Computed values

ordered GaTe<sub>0.5</sub>Se<sub>0.25</sub>S<sub>0.25</sub> [P3m1] | SevenNet-l3i5+D3(BJ) (machine-learned potential) | frequency of the lowest Γ-point optical mode (negative values denote imaginary frequencies): 15.37 cm-1
aluminium niobate (AlNbO<sub>4</sub>) [Imm2], +3% biaxial strain in the (001) plane, other dimensions held | GLLB-SC (remark: doubtful) | hole eff. mass (directional harmonic avg.): 2.071 m_0
La2FeAlO6 [Fm-3m] | LAK (remark: doubtful: the cell isn't fully relaxed) | max. atomic spin moment m<sub>s</sub>: 4.142 Bohr magnetons
Pd [Fm-3m] | GGA-PBEsol | bulk modulus B: 208 GPa; vs observed: bulk modulus = 195 GPa (fcc, 0 K)
platinum silicide (PtSi) [P2<sub>1</sub>3] | GGA-PBE | mass per unit volume: 12.17 g cm⁻³ | mean nearest-neighbour distance: 2.463 angstrom | a: 4.957 angstrom | average Pt-site bond length (13 nearest neighbors): 2.914 angstrom; vs observed: PtSi (MnP type, Pnma): density = 12.394 g/cm³ (X-ray density)
Ge<sub>2</sub>BiSb<sub>3</sub>Te<sub>8</sub> [R3m], -1% biaxial strain in the (0001) plane | GGA-PBE | volume: 30.8 Å³/atom
ZnTiCS [R3m] | SevenNet-l3i5 (machine-learned potential) | volume: 17.5 Å³/atom
NbTaCN [Pm], +2% biaxial strain in the (001) plane, other dimensions held | SevenNet-l3i5 (machine-learned potential) | strain-induced change in total energy: 19.95 meV per atom | average in-plane stress (tensile positive): 13.46 GPa
MgZnO2 [P-4m2], +3% shear strain between [100] and [001] | HSE06@PBE | calculated bandgap energy: 3.56 eV; vs observed: Mg0.5Zn0.5O (alloy): band gap = 4.5 eV (film)
AlGa<sub>2</sub>ScO<sub>6</sub> [R3], -2% biaxial strain in the (0001) plane | GGA-PBEsol | calculated bandgap energy: 4.42 eV
mullite-type Al<sub>4</sub>Bi<sub>2</sub>O<sub>9</sub>, +2.25% shear strain between [001] and [010] | PET-OMat-S+D3(BJ) (machine-learned potential) | strain-induced change in total energy: 1.571 meV per atom | shear stress component: 1.860 GPa
Nb<sub>3</sub>MnLi<sub>2</sub>O<sub>8</sub> [R3m] | GGA-PBEsol | net spin moment: 0.15 μB/atom
Li2GaAlO4 [C2/m], -1.5% biaxial strain in the (010) plane | GGA-PBEsol | a: 9.539 angstrom | b-axis lattice constant: 2.874 angstrom | cell parameter along the c axis: 4.889 angstrom | mass per unit volume: 4.388 g cm⁻³ | mean nearest-neighbour distance: 1.958 angstrom | distance from lithium to the closest atom in its first coordination shell: 2.052 angstrom
cubic VCaO<sub>3</sub> [Pm-3m], at 6 GPa | PBE+U (remark: doubtful) | max. atomic spin moment m<sub>s</sub>: 1.093 Bohr magnetons
lithium scandate (LiScO<sub>2</sub>) [P-6m2] | GGA-PBE (remark: without LO-TO splitting) | highest-frequency Γ mode without LO–TO splitting: 515 cm-1
SnCoLa<sub>2</sub>O<sub>6</sub> [P4/mmm] | PET-OMat-S (machine-learned potential) (remark: without LO-TO splitting) | highest-frequency Γ mode without LO–TO splitting: 768 cm-1